DFT results

crystal & symmetry & method & lattice thermal conductivity at 300 K from the Slack model [W/mK] \\
\hline
CaBe2As2 & P-3m1 & Slack's formula on r2SCAN+rVV10's elastic constants & 23.9 \\